First-principles data

Crystal & System & Functional & Remark & QCC C_Q for Zn-67 [MHz] \\
\hline
amorphous GaZnO_x (Ga/Zn = 1/5) & Zn atom (bonded to 4 O at 1.92 to 2.06 Å), melt-quench model no. 7, without defects & LAK on r2SCAN geometries & such values missed their lab check; a learned potential made the glass & -12.8 \\